DFT results

Q: What does r²SCAN with HSE06 band edges give for a Ni interstitial (Ni_i) in trigonal YOF (remark: a lower state may be missing; less sure for a partly filled d or f shell; an unsure finite-size correction; the carriers may be the host's own; a charge may not be stable; the host's gap may be too narrow)?
A: The (+4/+3) charge transition level above the VBM is 0.41 eV, the (+4/+3) charge transition level below the CBM is 6.23 eV, the (+3/+2) charge transition level above the VBM is 0.90 eV and the (+3/+2) charge transition level below the CBM is 5.74 eV.

Q: What does r²SCAN with HSE06 band edges give for substitutional Ni on the Ta site (NiTa) in ferroelectric TaLiO3 (R3c, #161) (remark: less sure for a partly filled d or f shell; the carriers may be the host's own; a charge may not be stable; the host's gap is unsure; this method missed its lab check)?
A: The (+3/+2) charge transition level above the VBM is 0.91 eV and the (+3/+2) charge transition level below the CBM is 4.53 eV.

Task: estimate the HSE result for substitutional Mn on the Li site (MnLi) in ferroelectric NbLiO3 (remark: a less sure level; less sure for a partly filled d or f shell; a charge may not be stable; the carriers may be the host's own; the host's gap is unsure; this method missed its lab check).
Answer: (+5/+4) charge transition level above the VBM 0.50 eV, (+5/+4) charge transition level below the CBM 4.63 eV, (+4/+3) charge transition level above the VBM 0.58 eV and (+4/+3) charge transition level below the CBM 4.55 eV

Q: What does HSE give for substitutional Co on the Al site (CoAl) in rhombohedral AlLaO3 (spin state with total moment 1 μB for defect charge +1 and 0 μB for defect charge 0)?
A: The (+1/0) charge transition level above the VBM is 0.96 eV and the donor ionization energy (+1/0) is 4.51 eV.

Task: estimate the DD-r²SCAN result for the Nb–N complex (NbHf–NO) in baddeleyite-type HfO2 (ground-state configuration in each charge state) (remark: the pair may not be bound; its two charges lie on unlike sites or axes; not checked against measurements).
Answer: (-1/-2) charge transition level above the VBM 5.33 eV, pressure coefficient of the (-1/-2) transition level relative to the valence band maximum 38 meV/GPa and ∂(E_CBM − ε(-1/-2))/∂P -30 meV/GPa

Q: What does r²SCAN with HSE06 band edges + a hydrogenic model with r²SCAN's band mass give for substitutional Sc on the Zn site (ScZn) in ordered inverse spinel SnZn2O4 (P4_122, #91) (substitutional site 4a, coordination number 6 with O ligands, mean bond length at the site 2.13 Å) (remark: less sure for a partly filled d or f shell; the host's gap may be too narrow; this method missed its lab check)?
A: The (+1/0) charge transition level above the VBM is 3.24 eV and the donor ionization energy (+1/0) is 0.03 eV.

Q: What does HISS give for Cr on Mg's site in MgO (Fm-3m) (net spin 3 μB at charge +1 and 4 μB at charge 0) (remark: this method missed its lab check)?
A: The (+1/0) charge transition level above the VBM is 4.89 eV and the donor ionization energy (+1/0) is 2.92 eV.

Q: What does HSE give for the As–Al complex (AsSi–AlSi) in quartz (SiO2) (P3_221, #154) (spin state with total moment 1 μB for defect charge -1 and 0 μB for defect charge -2) (remark: one charge is never the lowest (negative U); the pair isn't bound at some charges)?
A: The (-1/-2) charge transition level above the VBM is 5.41 eV and the (-1/-2) charge transition level below the CBM is 2.41 eV.

Q: What does HSE06 on r²SCAN geometries give for Nb dissolved interstitially in a-SiCN:H with 39% H (mean of per-cell minimum-energy sites) (remark: not checked against measurements; the glass is a bond-switching model; inside a band)?
A: The (+3/+2) charge transition level above the VBM is -0.01 eV.

Task: estimate the DD-r²SCAN result for Zr on Y's site next to a vacancy of O in cubic Y2O3 (Ia-3) (in its lowest form at each charge) (remark: not checked against measurements).
Answer: (+1/0) charge transition level above the VBM 5.67 eV, pressure coefficient of the (+1/0) transition level relative to the valence band maximum 17 meV/GPa and ∂(E_CBM − ε(+1/0))/∂P 12 meV/GPa

Q: What does HISS give for the Li–B complex (LiGa–BGa) in wurtzite GaN (spin state with total moment 0 μB for defect charge 0 and 1 μB for defect charge -1) (remark: the same atoms are lower as another defect; this method missed its lab check)?
A: The acceptor ionization energy (0/-1) is 1.02 eV and the (0/-1) charge transition level below the CBM is 3.03 eV.

Task: estimate the r²SCAN result for the Fe–C complex (FeGa–CO) in beta-Ga2O3 (C2/m, #12) (ground-state configuration in each charge state) (remark: the pair may not be bound; not checked against measurements).
Answer: acceptor ionization energy (0/-1) 2.26 eV, pressure coefficient of the (0/-1) transition level relative to the valence band maximum 1 meV/GPa and ∂(E_CBM − ε(0/-1))/∂P 44 meV/GPa

Q: What does HSE give for substitutional Sc on the Ge site (ScGe) in tetragonal GeO2 (remark: less sure for a partly filled d or f shell; the host's gap may be too narrow; not checked against measurements)?
A: The acceptor ionization energy (0/-1) is 0.24 eV and the (0/-1) charge transition level below the CBM is 3.53 eV.

Task: estimate the HSE result for the N–Hf complex (NO–HfIn) in bixbyite In2O3 (Ia-3, #206) (ground-state configuration in each charge state) (remark: the pair may not be bound; its two charges lie on unlike sites or axes; not checked against measurements).
Answer: (+2/+1) charge transition level above the VBM 1.43 eV, pressure coefficient of the (+2/+1) transition level relative to the valence band maximum -14 meV/GPa and ∂(E_CBM − ε(+2/+1))/∂P 51 meV/GPa

Q: What does HSE give for a Co interstitial (Co_i) in cubic InAs (F-43m, #216) (remark: a lower state may be missing; spin-orbit coupling matters here, and is left out; less sure for a partly filled d or f shell; a charge may not be stable; this method missed its lab check)?
A: The (+2/+1) charge transition level above the VBM is 0.18 eV and the (+2/+1) charge transition level below the CBM is 0.25 eV.

Q: What does r²SCAN give for Cl on O's site next to Sr on Zr's site in monoclinic ZrO2 (P21/c) (in its lowest form at each charge) (remark: one charge would lose its carrier to a band; not checked against measurements)?
A: The (-1/-2) charge transition level above the VBM is 4.24 eV, the pressure coefficient of the (-1/-2) transition level relative to the valence band maximum is 21 meV/GPa and the ∂(E_CBM − ε(-1/-2))/∂P is -20 meV/GPa.